| Crystal | Space group | Theory | Result |
|---|---|---|---|
| Ba2UCu2As4 | C2/m | r2SCAN+rVV10 | mean net atomic charge of Ba from Bader analysis 1.31 e; mean net atomic charge of U from Bader analysis 1.72 e; mean net atomic charge of Cu from Bader analysis 0.15 e; mean net atomic charge of As from Bader analysis -1.16 e |
| BaLaAg5Al5 | Pmmm | r²SCAN | mean net atomic charge of Ba from Bader analysis 1.17 e; mean net atomic charge of La from Bader analysis 1.51 e; mean net atomic charge of Ag from Bader analysis -0.96 e; mean net atomic charge of Al from Bader analysis 0.43 e |
| PuIBrF | R3m | r2SCAN+rVV10 | mean net atomic charge of Pu from Bader analysis 2.04 e; mean net atomic charge of I from Bader analysis -0.57 e; mean net atomic charge of Br from Bader analysis -0.65 e; mean net atomic charge of F from Bader analysis -0.81 e |
| CsAcHgSe3 | Cmcm | r2SCAN+rVV10 | mean net atomic charge of Cs from Bader analysis 0.81 e; mean net atomic charge of Hg from Bader analysis 0.23 e; mean net atomic charge of Ac from Bader analysis 2.01 e; mean net atomic charge of Se from Bader analysis -1.02 e |
| Na3MgIn3Br8 | R-3m | r2SCAN+rVV10 | mean net atomic charge of Na from Bader analysis 0.87 e; mean net atomic charge of Mg from Bader analysis 1.72 e; mean net atomic charge of In from Bader analysis 0.73 e; mean net atomic charge of Br from Bader analysis -0.81 e |
| La2IrPt3Sb4 | P-4m2 | r²SCAN | mean net atomic charge of La from Bader analysis 1.64 e; mean net atomic charge of Ir from Bader analysis -1.07 e; mean net atomic charge of Pt from Bader analysis -1.16 e; mean net atomic charge of Sb from Bader analysis 0.32 e |
| La3AsTe2 | Immm | r2SCAN+rVV10 | mean net atomic charge of La from Bader analysis 1.55 e; mean net atomic charge of As from Bader analysis -1.84 e; mean net atomic charge of Te from Bader analysis -1.40 e |
| Na3Mn2CrS6 | C2/m | r²SCAN | mean net atomic charge of Na from Bader analysis 0.85 e; mean net atomic charge of Mn from Bader analysis 1.36 e; mean net atomic charge of Cr from Bader analysis 1.44 e; mean net atomic charge of S from Bader analysis -1.12 e |